Computed values

NiCo<sub>4</sub>Ge<sub>2</sub> (space group #166)
functional: BEEF-vdW
calculated band gap E<sub>g</sub>: 0.00 eV

PbZnTe2 (space group Amm2), on the lattice of PbCdTe2
functional: r2SCAN+rVV10
calculated band gap E<sub>g</sub>: 0.00 eV

Cs<sub>2</sub>LaYO<sub>4</sub> (space group #10)
functional: HSE06
calculated band gap E<sub>g</sub>: 3.64 eV

Na<sub>2</sub>Ba<sub>2</sub>UO<sub>2</sub>S<sub>4</sub> (space group #2), +3% (001) biaxial strain
functional: HSE06
calculated band gap E<sub>g</sub>: 2.65 eV

Ga8Se5S3 (space group P3m1), at 2 GPa
functional: DD-r2SCANH
calculated band gap E<sub>g</sub>: 2.05 eV

Mg<sub>4</sub>Zn<sub>3</sub>CdSe<sub>8</sub> (space group #5), under uniaxial strain of +1.5% in the [001] direction
functional: GGA-PBEsol
calculated band gap E<sub>g</sub>: 1.70 eV

NiPd<sub>2</sub>Fe (space group #123), +2% (001) biaxial strain
functional: PBEsol+DMFT
calculated band gap E<sub>g</sub>: 0.00 eV

Ga<sub>6</sub>S<sub>2</sub>Se<sub>2</sub>Te<sub>5</sub> (space group #12)
functional: HSE06+D3(BJ)
calculated band gap E<sub>g</sub>: 0.00 eV

Y<sub>2</sub>GaAl<sub>4</sub>Si (space group #38), +0.75% (001) biaxial strain
functional: OFR2
calculated band gap E<sub>g</sub>: 0.00 eV

Y<sub>4</sub>IrTe<sub>3</sub> (space group #65), ordered Imma structure
functional: OFR2
calculated band gap E<sub>g</sub>: 0.00 eV

ordered Cd<sub>0.25</sub>Hg<sub>0.75</sub>Te (space group #121), -2% (100) biaxial strain
functional: HISS+SOC
calculated band gap E<sub>g</sub>: 0.33 eV

Pd4Mg3Al (space group Im-3m)
functional: HSE12s
calculated band gap E<sub>g</sub>: 0.00 eV